* Fe-Ni compound Fe2Ni in #67: EAM (force field) lowest q = 0 optical phonon frequency ν_opt (minus sign if imaginary) -44.58 cm^-1